[r²SCAN] TlAg(BF4)2 (R-3, rhombohedral): energy above hull = 13 meV/atom, cohesive energy = 4.69 eV/atom, density = 4.66 g/cm³, formation energy with spin-orbit coupling = -2.643 eV/atom
[r²SCAN+rVV10] C12H10CdN2O4 (I4122, tetragonal): energy above hull = 193 meV/atom, cohesive energy = 5.08 eV/atom, density = 2.01 g/cm³